With HSE06 on r2SCAN geometries, we obtain for an O atom (bonded to 2 In, 1 Ga and 1 Zn; to 2 In and 1 Ga without the defect; 3.35 Å from the defect) at interstitial H (charge +1; as a hydroxyl; nearest metals Zn at 2.4 Å, Zn at 2.5 Å, In at 2.7 Å, Ga at 2.7 Å and Zn at 2.8 Å) in InGaZnO4 quenched into the amorphous state at 3 K ps⁻¹ (remark: such values missed their lab check; a learned potential made the glass; includes a lasting rearrangement of the glass) a quadrupole coupling C_Q of ¹⁷O of -2.93 MHz.